DFT results

HSE predicts that missing O atom near the interface of amorphous SiO2 with amorphous InGaZnO4 (1.3 Å into the a-InGaZnO4 from interface 1) (remark: one site in one model; a metastable level; the glass itself may hold the carrier; this method missed its lab check) has a thermodynamic charge-state transition energy (+1/0) measured from the valence band top of amorphous InGaZnO4 of 2.14 eV.

ωB97M-V/SMD//B3LYP-D4 gives the first intermediate in the aqueous cleavage of the Si-O bond of Si(OSiH3)(OH)2-OSiH3 (a cluster model of SiO2) by water (helped by F⁻) (3 further explicit waters, etchant at 1 mol/L, associative path; at this point: adduct) a Wiberg index of the scissile Si–O bond to the leaving group of 0.68, an intrinsic atomic orbital (IAO) charge on the Si center of 1.87 e and a charge of the departing O atom in the intrinsic atomic orbital basis of -1.02 e.

r²SCAN gives an extra Co atom in porous organosilicate glass (SiCOH) with two methyl groups to three Si (charge +2, mean over cells' lowest sites) (remark: the glass is a bond-switching model) a Bader charge on the Co atom of 1.39 e and a total magnetization of 3 μ_B.

r²SCAN+rVV10 predicts that a 6-atom Cu cluster on W(110), with half a layer of O in threefold hollows (2×1) (lowest flat-lying form) has a smallest Cu-Cu separation within the cluster of 2.29 Å, a shortest distance to a surface O atom of 1.97 Å, a Σq_Bader over the cluster atoms of 0.72 e, a net spin magnetization of the cluster by Hirshfeld partitioning of 0.0 μ_B and an E_adh, frozen free-cluster reference (positive = bound) of 8.86 eV.

ωB97M-V/SMD//B3LYP-D4 predicts that Ge–S bond cleavage in GeH2(OH)-SGeH3 (a cluster model of GeS2) by H3PO4 in aqueous solution (extra explicit H2O: 3, etchant: 1 mol/L, pathway: direct, no adduct) (remark: this method missed its lab check) has a gas-phase ΔEel part of the activation Gibbs energy at 25 °C of -50.9 kJ mol⁻¹, an implicit solvation contribution to the free energy barrier at 25 °C of 82.5 kJ mol⁻¹, a zero-point energy contribution to the Gibbs free energy of activation at 25 °C of -3.3 kJ mol⁻¹, a finite-temperature enthalpy correction to the Gibbs free energy barrier (without ZPVE) at 25 °C of -2.4 kJ mol⁻¹ and an entropic component of the activation free energy (−TΔS, 25 °C) of 60.4 kJ mol⁻¹.

r²SCAN gives B substituting for Si at the coincidence interface of tetragonal MoSi2(110) with β-Si3N4(0001) (substitutional at the most loosely packed Si site, 0.53 nm² per solute, 3:1 supercell matching, rotation 29.9°, in-plane strain in Si3N4 of 3.1% and 2.8%) (remark: not checked against measurements; an idealized interface, with no sites tried inside the Si3N4) a segregation energy E_seg (zero: solute substituting in bulk MoSi2, negative: bound) of -0.28 eV.

GGA-PBEsol predicts that tetragonal (P42/nmc) Hf0.5Zr0.5O2:Mg with Mg at a cation-site fraction of 3.12% and compensating V_O at an O-site fraction of 1.56% (Zr16Hf15MgO63 SQS supercell, one configuration, matched to the polar phase's (111) plane at +3% biaxial strain, own lowest-energy orientation) (remark: the same calculation in r2SCAN+rVV10 missed its lab check; the tetragonal cell is distorted, and is tetragonal only on average) has a mean strain-clamped static permittivity, electronic plus ionic of 32.3, a static ε^S33 in the film frame, fourfold axis at ~55° to the film normal of 25.9, a smallest principal component of the clamped static dielectric tensor of 20.7, a middle principal static relative permittivity at fixed strain of 33.0 and a highest principal static k value at fixed strain of 43.3.

ωB97M-V//ωB97X-D3(BJ) gives AsOCl⁻(g) → AsO(g) + Cl⁻(g) (remark: not checked against measurements) an energy change on dissociation at 0 K of 1.56 eV.